DFT results

tetragonal Ni<sub>3</sub>Co<sub>4</sub>Ga [P4/mmm] by BEEF-vdW => DOS within ~0.2 eV of E<sub>F</sub> 1.186 states/eV per atom, spin polarization near E<sub>F</sub> -66.67 %, largest local magnetic moment (spin contribution) 1.559 Bohr magnetons, MCA energy (positive for easy-axis anisotropy) 0.128 meV/atom, MCA energy density (+ easy axis, − easy plane) 1.917 MJ/m³, orbital moment of the most magnetic element 0.086 Bohr magnetons
Zr2PdMn3Al2 [P3m1], +0.8% biaxial strain in the (10-10) plane by DFT-PBEsol => DOS within ~0.2 eV of E<sub>F</sub> 1.052 states/eV per atom, spin polarization near E<sub>F</sub> -29.81 %, largest local magnetic moment (spin contribution) 2.986 Bohr magnetons, strain energy E<sub>s</sub> 0.953 meV/atom, average in-plane normal stress (+ tensile, − compressive) 1.230 GPa
orthorhombic Lu<sub>4</sub>AsTe<sub>3</sub> [Cmmm], P = 0.5 GPa by DFT (r2SCAN) => DOS within ~0.2 eV of E<sub>F</sub> 0.378 states/eV per atom
trigonal Ge<sub>2</sub>Te<sub>3</sub> [P-31m], uniaxial [0001] strain of +1.5% by hybrid DFT (HSE06) => DOS within ~0.2 eV of E<sub>F</sub> 0.304 states/eV per atom